Calculations on O_i in amorphous In2O3 with HSE06 (relaxed in HSE06) (remark: a learned potential made the glass; not checked against measurements, and a related check on crystals missed) yield a standard deviation over sites of the Fermi level at which charge states 0 and -2 have equal formation energy of 0.28 eV, a standard deviation over sites of the Fermi level at which charge states 0 and -1 have equal formation energy of 0.38 eV, a standard deviation over sites of the Fermi level at which charge states -1 and -2 have equal formation energy of 0.22 eV, a width (standard deviation) of the distribution over sites of VBM-referenced (0/-2) transition levels of 0.32 eV, a width (standard deviation) of the distribution over sites of VBM-referenced (0/-1) transition levels of 0.41 eV and a width (standard deviation) of the distribution over sites of VBM-referenced (-1/-2) transition levels of 0.26 eV.

With HSE06 (relaxed in HSE06), we obtain for one F atom replacing one O atom in amorphous In-Zn oxide (In:Zn atomic ratio 1:5) (remark: a learned potential made the glass; not checked against measurements; some of its traps are shallow in r2SCAN, and may ionise in a larger cell) a standard deviation over sites of the Fermi level at which charge states +1 and -1 have equal formation energy of 0.25 eV.

Calculations on one N atom replacing one O atom in amorphous In-Zn oxide (In:Zn atomic ratio 5:1) with DD-PBE0 (remark: a learned potential made the glass; not checked against measurements, and a related check on crystals missed; a single hole may be bound too weakly) yield a standard deviation over sites of the Fermi level at which charge states +1 and 0 have equal formation energy of 0.37 eV, a standard deviation over sites of the Fermi level at which charge states 0 and -1 have equal formation energy of 0.42 eV, a width (standard deviation) of the distribution over sites of VBM-referenced (+1/0) transition levels of 0.43 eV and a width (standard deviation) of the distribution over sites of VBM-referenced (0/-1) transition levels of 0.47 eV.

With HISS, we obtain for an O vacancy filled by one H in amorphous In-Ga-Zn oxide, In:Ga:Zn atomic ratio 4:2:3 (remark: a learned potential made the glass; not checked against measurements; leaves out sites that trap nothing; some of its traps are shallow in r2SCAN, and may ionise in a larger cell) a standard deviation over sites of the Fermi level at which charge states +1 and -1 have equal formation energy of 0.27 eV and a σ[ε(+1/-1)] over sites, any downhill hops included for each charge state of 0.23 eV.

With HSE06, we obtain for the V_O-2H complex in a-InGaZnO with In:Ga:Zn = 2:1:2 (remark: a learned potential made the glass; not checked against measurements; the RPA puts such levels lower in energy) a standard deviation over sites of the Fermi level at which charge states +2 and 0 have equal formation energy of 0.10 eV and a σ[ε(+2/0)] over sites, any downhill hops included for each charge state of 0.16 eV.

With HSE06, we obtain for interstitial H in amorphous In-Zn oxide (In:Zn = 1:3) (remark: a learned potential made the glass; not checked against measurements; the RPA puts such levels lower in energy; some of its traps are shallow in r2SCAN, and may ionise in a larger cell) a standard deviation over sites of the Fermi level at which charge states +1 and -1 have equal formation energy of 0.21 eV, a σ[ε(+1/-1)] over sites, any downhill hops included for each charge state of 0.21 eV and a standard deviation over sites of the (+1/-1) transition level (only hydride configurations counted for charge -1) of 0.16 eV.

With HSE06 (relaxed in HSE06), we obtain for H interstitial in amorphous In-Ga-O (In:Ga = 1:5) (remark: a learned potential made the glass; not checked against measurements; the RPA puts such levels lower in energy; some of its traps are shallow in r2SCAN, and may ionise in a larger cell) a standard deviation over sites of the Fermi level at which charge states +1 and -1 have equal formation energy of 0.23 eV and a σ[ε(+1/-1)] over sites, any downhill hops included for each charge state of 0.25 eV.

Calculations on one N atom replacing one O atom in amorphous In-Ga oxide (In:Ga atomic ratio 2:1) with HSE06 (remark: a learned potential made the glass; not checked against measurements, and a related check on crystals missed) yield a standard deviation over sites of the Fermi level at which charge states +1 and -1 have equal formation energy of 0.27 eV and a width (standard deviation) of the distribution over sites of VBM-referenced (+1/-1) transition levels of 0.24 eV.

Calculations on F on O's site in amorphous In-Ga-Zn oxide (In:Ga:Zn = 3:1:1) with HSE06 (remark: a learned potential made the glass; not checked against measurements; some sites trap no further electrons; some of its traps are shallow in r2SCAN, and may ionise in a larger cell) yield a standard deviation over sites of the Fermi level at which charge states +1 and -1 have equal formation energy of 0.29 eV.

With DD-PBE0, we obtain for two H at a single O vacancy site in amorphous Ga Zn oxide with Ga and Zn in the atomic ratio 5:1 (remark: a learned potential made the glass; not checked against measurements) a standard deviation over sites of the Fermi level at which charge states +2 and 0 have equal formation energy of 0.25 eV and a σ[ε(+2/0)] over sites, any downhill hops included for each charge state of 0.30 eV.

Calculations on O_i in a-In-Ga-Zn-O (In:Ga:Zn = 1:4:1) with HSE06 (relaxed in HSE06) (remark: a learned potential made the glass; not checked against measurements, and a related check on crystals missed) yield a standard deviation over sites of the Fermi level at which charge states 0 and -2 have equal formation energy of 0.25 eV, a standard deviation over sites of the Fermi level at which charge states 0 and -1 have equal formation energy of 0.41 eV, a standard deviation over sites of the Fermi level at which charge states -1 and -2 have equal formation energy of 0.28 eV, a width (standard deviation) of the distribution over sites of VBM-referenced (0/-2) transition levels of 0.32 eV, a width (standard deviation) of the distribution over sites of VBM-referenced (0/-1) transition levels of 0.46 eV and a width (standard deviation) of the distribution over sites of VBM-referenced (-1/-2) transition levels of 0.33 eV.

Calculations on one Cl atom replacing one O atom in amorphous In-Zn oxide (In:Zn atomic ratio 1:2) with HSE06 (relaxed in HSE06) (remark: a learned potential made the glass; not checked against measurements; some of its traps are shallow in r2SCAN, and may ionise in a larger cell) yield a standard deviation over sites of the Fermi level at which charge states +1 and -1 have equal formation energy of 0.48 eV.

With HSE06, we obtain for H_i in a-In-Ga-Zn-O (In:Ga:Zn = 1:1:4) (remark: a learned potential made the glass; not checked against measurements; the RPA puts such levels lower in energy; some of its traps are shallow in r2SCAN, and may ionise in a larger cell) a standard deviation over sites of the Fermi level at which charge states +1 and -1 have equal formation energy of 0.22 eV and a σ[ε(+1/-1)] over sites, any downhill hops included for each charge state of 0.23 eV.

With DD-PBE0, we obtain for F on O's site in amorphous Ga2O3 (remark: a learned potential made the glass; not checked against measurements) a standard deviation over sites of the Fermi level at which charge states +1 and -1 have equal formation energy of 0.21 eV.

With r2SCAN, we obtain for a single F-for-O substitution in an amorphous InGaZnO4 model obtained by cooling at 270 K ps⁻¹ (remark: a learned potential made the glass; not checked against measurements; some of its traps are shallow in r2SCAN, and may ionise in a larger cell) a standard deviation over sites of the Fermi level at which charge states +1 and -1 have equal formation energy of 0.25 eV.

Calculations on one Cl atom replacing one O atom in amorphous In-Zn oxide (In:Zn atomic ratio 1:1) with HSE06 (remark: a learned potential made the glass; not checked against measurements; some sites trap no further electrons; some of its traps are shallow in r2SCAN, and may ionise in a larger cell) yield a standard deviation over sites of the Fermi level at which charge states +1 and -1 have equal formation energy of 0.32 eV.

Calculations on an O vacancy in amorphous In-Ga-Zn oxide (In:Ga:Zn = 1:2:1) with HSE06 (remark: a learned potential made the glass; not checked against measurements; the RPA puts such levels lower in energy) yield a standard deviation over sites of the Fermi level at which charge states +2 and 0 have equal formation energy of 0.36 eV, a σ[ε(+2/0)] over sites, any downhill hops included for each charge state of 0.37 eV and a standard deviation across sites of the ε(+2/0) level, with the +2 and 0 states at the same site of 0.33 eV.

With HISS, we obtain for an O vacancy holding one H in amorphous In-Ga-Zn oxide (In:Ga:Zn = 2:1:3) (remark: a learned potential made the glass; not checked against measurements; leaves out sites that trap nothing; some of its traps are shallow in r2SCAN, and may ionise in a larger cell) a standard deviation over sites of the Fermi level at which charge states +1 and -1 have equal formation energy of 0.28 eV and a σ[ε(+1/-1)] over sites, any downhill hops included for each charge state of 0.32 eV.

With HSE06, we obtain for the O-site F dopant in amorphous InGaZnO (In/Ga/Zn = 1/3/6) (remark: a learned potential made the glass; not checked against measurements; some of its traps are shallow in r2SCAN, and may ionise in a larger cell) a standard deviation over sites of the Fermi level at which charge states +1 and -1 have equal formation energy of 0.17 eV.

Calculations on the O-site N dopant in amorphous InGaZnO (In/Ga/Zn = 1/1/2) with DD-PBE0 (remark: a learned potential made the glass; not checked against measurements, and a related check on crystals missed) yield a standard deviation over sites of the Fermi level at which charge states +1 and -1 have equal formation energy of 0.34 eV and a width (standard deviation) of the distribution over sites of VBM-referenced (+1/-1) transition levels of 0.33 eV.

With HISS, we obtain for an O vacancy filled by one H in amorphous In-Sn-Zn oxide, In:Sn:Zn atomic ratio 3:1:2 (remark: a learned potential made the glass; not checked against measurements; some of its traps are shallow in r2SCAN, and may ionise in a larger cell) a standard deviation over sites of the Fermi level at which charge states +1 and -1 have equal formation energy of 0.37 eV and a σ[ε(+1/-1)] over sites, any downhill hops included for each charge state of 0.37 eV.

With r2SCAN, we obtain for two H at a single O vacancy site in amorphous Ga Zn oxide with Ga and Zn in the atomic ratio 1:1 (remark: a learned potential made the glass; not checked against measurements; the RPA puts such levels lower in energy) a standard deviation over sites of the Fermi level at which charge states +2 and 0 have equal formation energy of 0.27 eV and a σ[ε(+2/0)] over sites, any downhill hops included for each charge state of 0.18 eV.

With HISS, we obtain for the V_O-2H complex in a-InGaZnO with In:Ga:Zn = 10:1:1 (remark: a learned potential made the glass; not checked against measurements) a standard deviation over sites of the Fermi level at which charge states +2 and 0 have equal formation energy of 0.18 eV and a σ[ε(+2/0)] over sites, any downhill hops included for each charge state of 0.21 eV.

Calculations on the O-site N dopant in amorphous InGaZnO (In/Ga/Zn = 1/3/2) with HISS (remark: a learned potential made the glass; not checked against measurements, and a related check on crystals missed) yield a standard deviation over sites of the Fermi level at which charge states +1 and -1 have equal formation energy of 0.21 eV and a width (standard deviation) of the distribution over sites of VBM-referenced (+1/-1) transition levels of 0.19 eV.

Calculations on H interstitial in amorphous In-Zn-O (In:Zn = 2:1) with HISS (remark: a learned potential made the glass; not checked against measurements; some of its traps are shallow in r2SCAN, and may ionise in a larger cell) yield a standard deviation over sites of the Fermi level at which charge states +1 and -1 have equal formation energy of 0.28 eV, a σ[ε(+1/-1)] over sites, any downhill hops included for each charge state of 0.26 eV and a standard deviation over sites of the (+1/-1) transition level (only hydride configurations counted for charge -1) of 0.26 eV.

With HISS, we obtain for one N atom replacing one O atom in amorphous In-Ga oxide (In:Ga atomic ratio 3:1) (remark: a learned potential made the glass; not checked against measurements, and a related check on crystals missed) a standard deviation over sites of the Fermi level at which charge states +1 and -1 have equal formation energy of 0.27 eV and a width (standard deviation) of the distribution over sites of VBM-referenced (+1/-1) transition levels of 0.29 eV.

With HSE06, we obtain for N on O's site in amorphous In-Ga oxide (In:Ga = 1:1) (remark: a learned potential made the glass; not checked against measurements, and a related check on crystals missed; a single hole may be bound too weakly) a standard deviation over sites of the Fermi level at which charge states +1 and 0 have equal formation energy of 0.56 eV, a standard deviation over sites of the Fermi level at which charge states 0 and -1 have equal formation energy of 0.35 eV, a width (standard deviation) of the distribution over sites of VBM-referenced (+1/0) transition levels of 0.59 eV and a width (standard deviation) of the distribution over sites of VBM-referenced (0/-1) transition levels of 0.33 eV.

With DD-PBE0, we obtain for the V_O-2H complex in a-InGaZnO with In:Ga:Zn = 5:1:6 (remark: a learned potential made the glass; not checked against measurements; some of its traps are shallow in r2SCAN, and may ionise in a larger cell) a standard deviation over sites of the Fermi level at which charge states +2 and 0 have equal formation energy of 0.24 eV and a σ[ε(+2/0)] over sites, any downhill hops included for each charge state of 0.30 eV.

Calculations on H interstitial in amorphous Ga-Zn-O (Ga:Zn = 2:1) with r2SCAN (remark: a learned potential made the glass; not checked against measurements; the RPA puts such levels lower in energy) yield a standard deviation over sites of the Fermi level at which charge states +1 and -1 have equal formation energy of 0.19 eV, a σ[ε(+1/-1)] over sites, any downhill hops included for each charge state of 0.19 eV and a standard deviation over sites of the (+1/-1) transition level (only hydride configurations counted for charge -1) of 0.20 eV.

Calculations on O_i in a-In-Ga-Zn-O (In:Ga:Zn = 3:1:2) with HISS (remark: a learned potential made the glass; not checked against measurements, and a related check on crystals missed) yield a standard deviation over sites of the Fermi level at which charge states 0 and -2 have equal formation energy of 0.20 eV and a width (standard deviation) of the distribution over sites of VBM-referenced (0/-2) transition levels of 0.20 eV.

Calculations on an O vacancy filled by one H in amorphous In-Ga-Zn oxide, In:Ga:Zn atomic ratio 4:1:1 with HSE06 (remark: a learned potential made the glass; not checked against measurements; the RPA puts such levels lower in energy; leaves out sites that trap nothing; some of its traps are shallow in r2SCAN, and may ionise in a larger cell) yield a standard deviation over sites of the Fermi level at which charge states +1 and -1 have equal formation energy of 0.29 eV and a σ[ε(+1/-1)] over sites, any downhill hops included for each charge state of 0.32 eV.

With r2SCAN, we obtain for the O-site N dopant in amorphous InGaZnO (In/Ga/Zn = 3/2/1) (remark: a learned potential made the glass; not checked against measurements, and a related check on crystals missed) a standard deviation over sites of the Fermi level at which charge states +1 and -1 have equal formation energy of 0.25 eV and a width (standard deviation) of the distribution over sites of VBM-referenced (+1/-1) transition levels of 0.24 eV.